First-principles data

With r2SCAN+rVV10, we obtain for rhombohedral F6NOSb (R3, No. 146) a density of 3.74 g/cm³, an energy above competing phases of -46 meV/atom and a cohesive energy of 3.66 eV/atom.
Calculations on monoclinic AgAsGa2P4Si2 (P21, No. 4) with HSE06 yield a lattice thermal conductivity in its best direction at 300 K by the Boltzmann equation in HSE06 of 13.50 W/(m K) and a share of the lattice thermal conductivity in HSE06 at 300 K that is left in grains of 50 nm of 19 %.